Calculated properties

Rh₆YSi₄ (space group P6̄m2), substitutional Pd impurity at the Rh site (4-fold site), site fraction 1/18 by SevenNet-l3i5 (machine-learned potential) => substitutional energy 0.23 eV
beta-MoB₂ (space group R3̄m), substitutional W impurity at the Mo site, site fraction 1/8 by r2SCAN+rVV10 => substitutional energy 0.29 eV
ScIr2In (space group P4/mmm), Ag substituting for Ir, 1 in 16 by HSE06 => substitutional energy 1.55 eV
CV₂ (space group P3̄m1), substitutional Cd impurity at the vanadium site, site fraction 1/18 by PET-MAD-S 1.6 (machine-learned potential) => substitutional energy 3.80 eV